Q: What does PBEsol on r2SCAN geometries give for vacancy-assisted Zn migration in RuTi (space group Pm-3m) (substitutional on the Ti site, paired with V_Ti) (remark: not checked against measurements; may not be converged with the cell's size)?
A: The impurity–vacancy binding energy (positive if attractive) is -0.37 eV.

Q: What does DFT (r2SCAN) give for vacancy-assisted Ge migration in IrSi (space group Pnma) (Si-site species + V_Si pair, cell setting with b < a < c) (remark: not checked against measurements)?
A: The impurity–vacancy binding energy (positive if attractive) is 0.10 eV.

Q: What does PBEsol on r2SCAN geometries give for Sc migration by the vacancy mechanism in ZrSi2 (space group Cmcm) (on Zr's site, paired with a vacancy of Zr, axes c < a < b) (remark: not checked against measurements)?
A: The impurity–vacancy binding energy (positive if attractive) is -0.07 eV.

Q: What does DFT (r2SCAN) give for vacancy-assisted Sn migration in TiSi (space group Pnma) (replacing silicon, paired with a silicon vacancy, with b < c < a) (remark: not checked against measurements)?
A: The impurity–vacancy binding energy (positive if attractive) is 0.62 eV.

Task: estimate the RPBE on r2SCAN geometries result for Cr migration by the vacancy mechanism in HfC (space group Fm-3m) (on Hf's site, paired with a vacancy of Hf) (remark: not checked against measurements).
Answer: impurity–vacancy binding energy (positive if attractive) 1.10 eV

Q: What does PBEsol on r2SCAN geometries give for vacancy-assisted Ca migration in Pd2Si (space group P-62m) (substitutional on the Pd site, paired with V_Pd) (remark: not checked against measurements; the host rearranges differently round the pair and the lone vacancy)?
A: The impurity–vacancy binding energy (positive if attractive) is 0.11 eV.

Q: What does RPBE on r2SCAN geometries give for vacancy-assisted Be migration in ScAl (space group Pm-3m) (substitutional on the Sc site, paired with V_Sc) (remark: not checked against measurements; may not be converged with the cell's size)?
A: The impurity–vacancy binding energy (positive if attractive) is 0.18 eV.

Task: estimate the PBEsol on r2SCAN geometries result for vacancy-assisted Cd migration in TaSi2 (space group P6222) (substitutional on the Si site, paired with V_Si) (remark: not checked against measurements).
Answer: impurity–vacancy binding energy (positive if attractive) 0.14 eV

Task: estimate the optB86b-vdW on r2SCAN geometries result for vacancy-assisted Mg migration in VN (space group P-6m2) (on the V sublattice, in a pair with one V vacancy) (remark: not checked against measurements; a structure wasn't relaxed in its final electronic state).
Answer: impurity–vacancy binding energy (positive if attractive) 0.62 eV

Q: What does DFT (r2SCAN) give for vacancy-assisted Os migration in IrAl (space group Pm-3m) (starting from Os_Al + V_Al, lowest-energy pair with Os moved to the Ir site) (remark: not checked against measurements; the ideal crystal is unstable in this method; the host rearranges differently round the pair and the lone vacancy)?
A: The impurity–vacancy binding energy (positive if attractive) is 0.55 eV.

Q: What does DFT (r2SCAN) give for Ir migration by the vacancy mechanism in TaN (space group P-62m) (on Ta's site, paired with a vacancy of Ta) (remark: not checked against measurements; may not be converged with the cell's size)?
A: The impurity–vacancy binding energy (positive if attractive) is 0.07 eV.

Q: What does RPBE on r2SCAN geometries give for vacancy-assisted Re migration in ZrB2 (space group P6/mmm) (substitutional on the Zr site, paired with V_Zr) (remark: not checked against measurements; may not be converged with the cell's size)?
A: The impurity–vacancy binding energy (positive if attractive) is 0.80 eV.